compound; space group; case; lab value; functional; remark; ΔEf [eV atom⁻¹]
ordered Ge0.5Si0.5O2; P2_1/c; -; -; r²SCAN+D3(BJ)-ATM; -; -2.4
Co2PtNiSi4; Pm; -; -; r²SCAN; -; -0.5
Ni3Al4; C2/m; -; -; r²SCAN; doubtful: it includes the strain energy of another functional's geometry; -0.5
ordered SnS1.5Se0.5; Pm; isolated sheet, 1L; -; PBE+D3(BJ); -; -0.4
Se5S4; P1; -; -; r²SCAN+rVV10; doubtful: it includes the strain energy of another functional's geometry; 0.0
Al6P2As3Sb; Cm; -; -; PET-MAD-S 1.6 (machine-learned potential); -; -0.6
Cs2SBr3I3; R3m; -; -; PW91; doubtful: it includes the strain energy of another functional's geometry; -0.9
Au4Ga2Sn4BiSb; P-42m; -; -; PBEsol; -; -0.1
Fe8CoNi7; P2/m; -; -; PBE; doubtful: it includes the strain energy of another functional's geometry; 0.0
TaWN2; P3m1; -; -; LDA; doubtful: it includes the strain energy of another functional's geometry; -0.7
ilmenite-type MgGeO3; -; -; MgGeO3 (phase not stated): formation enthalpy -1208.3 kJ/mol (298 K); PBE; doubtful: it includes the strain energy of another functional's geometry; -2.1
Sn3GeO4; I4mm; -; -; LDA; doubtful: it includes the strain energy of another functional's geometry; -1.4
TaNb2Ru9; P-3m1; -; -; PBEsol; -; -0.1
Pd4Ni2SnGe2; Pm; -; -; PBEsol; -; -0.5
Ti2V4TaNbSi8; Amm2; -; -; AM05; doubtful: it includes the strain energy of another functional's geometry; -0.5
SbNbSe4; P2/m; -; -; PET-OMat-S (machine-learned potential); doubtful: it includes the strain energy of another functional's geometry; -0.5